cubic magnesium oxide (MgO) [No. 225], (110) surface plane, 7.5 Å thin film / GGA-PBE / electron affinity 2.75 eV [expt.: MgO (Fm-3m): electron affinity = 0.85 eV]